First-principles data

rhombohedral Ag4In in R-3m, (10-11) facet, t_film = 5.1 Å
functional: HSEsol
theoretical band gap: 0.0 eV